DFT (r2SCAN) run on CsZnP in P63/mmc finished: V/N = 28.3 Å3/atom
DFT-PBEsol run on CsYLuF7 in Amm2 finished: lowest optical phonon frequency at Γ (imaginary shown as negative) = 49.81 1/cm, average ε∞ = 2.347, polarization-averaged long-wavelength refractive index = 1.532
PET-MAD-S 1.6+D3(BJ) (machine-learned potential) run on Zn2SSe in P3m1, at 4 GPa finished: isotropic average of the lattice thermal conductivity tensor at room temperature = 19.13 W/mK, lattice thermal conductivity perpendicular to the c axis at room temperature = 20.16 W/mK, c-axis κ_lat at room temperature = 17.06 W/mK, isotropic average of the lattice thermal conductivity tensor at room temperature in the absence of isotopic disorder = 20.13 W/mK
DFT-PBEsol run on CaMg7O8 in P3m1 (remark: without LO-TO splitting) finished: highest phonon wavenumber at q = 0 (without LO–TO splitting) = 575 1/cm
DFT (r2SCAN) run on TiMo2TaSi4 in Pmm2, -3% uniaxial strain along [010] finished: V/N = 14.8 Å3/atom
DFT-PBEsol run on Rb2Sb2STe2Se in P1 finished: lowest optical phonon frequency at Γ (imaginary shown as negative) = 23.85 1/cm
DFT-PBEsol run on TaNbZnNi in P4mm finished: mean ρ0 × λ over crystal directions = 8.481 10⁻¹⁶ Ω m², ρ0λ within the basal plane = 7.592 10⁻¹⁶ Ω m², c-axis resistivity scaling figure of merit (ρ0λ) = 11.07 10⁻¹⁶ Ω m², ν (Hill average) = 0.390, longitudinal wave velocity of the polycrystalline aggregate = 4.622 km/s, transverse acoustic velocity vT in polycrystalline form = 1.960 km/s
rev-vdW-DF2 run on Tl4AgBr3I2 in C2/m finished: me* = 0.45 m0
DFT (r2SCAN) run on Hf2CSe in P63/mmc finished: ρab (phonon-limited, 300 K) = 13.04 micro-ohm cm, c-axis ρe-ph at room temperature = 26.25 micro-ohm cm, total EPC strength λ = 0.149, 300 K electron mean free path = 21.88 nm
rVV10 run on YPSe4 in P-1, at 0.5 GPa finished: calculated energy band gap = 0.82 eV
DFT (r2SCAN) run on Rb2Al2SiGe in Amm2 (remark: doubtful: two programs disagree under PBEsol) finished: unit-cell parameter b = 4.270 angstrom, cell parameter along the c axis = 7.391 angstrom
hybrid DFT (HSE06) run on NbTa2Ru3 in Cmmm finished: calculated energy band gap = 0.00 eV
WC run on In2GeSTe2 in Fmm2 finished: density of electronic states g(E) within roughly 0.4 eV on either side of the Fermi level = 0.387 states/eV per atom
DFT (r2SCAN) run on Mg2Hg2SSe3 in P3m1, -3% biaxial strain in the (10-10) plane, other dimensions held (remark: without LO-TO splitting) finished: highest phonon wavenumber at q = 0 (without LO–TO splitting) = 373 1/cm
r²SCAN+SOC run on NbTe in P63/mmc finished: calculated energy band gap = 0.00 eV
WC run on MgSiO3 post-perovskite in Cmcm, +2% uniaxial strain along [010] finished: E(ε) − E(0) = 3.822 meV per atom, stress along the uniaxial loading direction (positive for tension) = 7.330 GPa
M08-HX run on KCP in Cc finished: calculated energy band gap = 6.27 eV
r²SCAN+D3(BJ)-ATM run on FrRb2TaO4 in I-42m, -2% biaxial strain in the (001) plane finished: calculated minimum vertical band gap = 4.019 eV
HSE03 run on BaTeSe2 in P4mm, +2% biaxial strain in the (001) plane, other dimensions held (remark: doubtful: the k-mesh, or the interpolation on it, may be too coarse) finished: density of electronic states g(E) within roughly 0.2 eV on either side of the Fermi level = 0.209 states/eV per atom
r²SCAN+rVV10 run on LaNiRuGe2 in I-4m2 finished: ΔEf = -0.69 eV/atom
HSE06+D3(BJ) run on Zr2PbGeS6Se2 in Cm finished: calculated energy band gap = 1.07 eV
HISS run on TiSn3S3Se5 in P3m1, +1.6% uniaxial strain along [1-100], other dimensions held (remark: doubtful: the cells may differ in a second way, such as a distortion that only some of them made, so their differences needn't come from the stated change) finished: calculated energy band gap = 1.20 eV
WC run on CdPbF6 in R-3, on the lattice of ZnPbF6 finished: calculated energy band gap = 2.50 eV
DFT-PBEsol run on Al5As4Sb in I-4m2 finished: G_VRH = 36.72 GPa, isotropic Young's modulus in the Voigt–Reuss–Hill (VRH) scheme = 93.29 GPa, C11 = 124.3 GPa, C12 = 28.30 GPa, C13 = 51.08 GPa